Simulation summary

The (11-20) surface of Ge5Si2C3 (R3m) (5.2 Å film) was studied in LDA, where its WF equals 4.8 eV. Within PBE, a (100)-oriented ordered TiSi0.5Sn0.5 surface (#31) (d_slab = 7.6 Å) is found to have a WF of 4.0 eV.